[PET-OMAD-S (machine-learned potential)] Ba3Zn2SnPb3 in Cm: bulk modulus = 27 GPa
[SevenNet-0 (machine-learned potential)] Ca2Ni6GeC in R-3m, Ag on the Ni site, 1 in 24: substitution energy = 0.67 eV
[PBEsol] Be2ZnSe3 in Cc, (010) face, 11.3 Å film: electron affinity = 3.41 eV
[r2SCAN+rVV10] Hf5MnRh4 in P4/mmm, (110) face, 9.0 Å film (remark: doubtful: it includes the strain energy of another functional's geometry): surface energy = 1.93 J/m2
[HSE06] HfZr3Sn2N2 in P3m1, neutral Zr-on-Hf antisite, 32-atom cell, from the pure elements (remark: doubtful: it includes the strain energy of another functional's geometry): formation energy = -0.32 eV
[r2SCAN] Sr3CoZnO6 in R-3c, Cu substituting for Zn, 1 in 4 (remark: doubtful: the cells may differ in a second way, such as a distortion that only some of them made, so their differences needn't come from the stated change): substitution energy = 1.12 eV
[PBEsol] Zr8CrFe2Pt in C222: formation energy = -0.23 eV/atom
[HSE06] UO3 in P212121, (100) face, 5.2 Å film: electron affinity = 4.64 eV
[SevenNet-0 (machine-learned potential)] MoMnNi14 in P4/mmm, neutral Mn-on-Ni antisite (site 5 of 5), 32-atom cell, from the pure elements: formation energy = 0.16 eV
[HSE06] Co3Al2Si in P4/mmm, (110) face, 3.9 Å film: net magnetic moment = 0.68 μB/atom
[PBEsol] Sn8Si7C in P1, neutral Sn-on-Si antisite (site 7 of 7), 32-atom cell: density of states within about 0.4 eV of the Fermi level = 0.195 states/eV per atom
[MACE-MPA-0 (machine-learned potential)] RhGe4 in P3121, In on the Ge site (site 1 of 3), 1 in 24: substitution energy = 0.11 eV